missing O atom with Cl added, near the boundary of amorphous SiO2 on amorphous InGaZnO4, within non-crystalline InGaZnO4, 0.8 Å from interface no. 1 by r2SCAN (remark: one site in one model; one charge is only metastable; the glass itself may hold the carrier; the same calculation in HSE06 missed its lab check) -> (+2/+1) charge transition level above the a-InGaZnO4 VBM -0.27 eV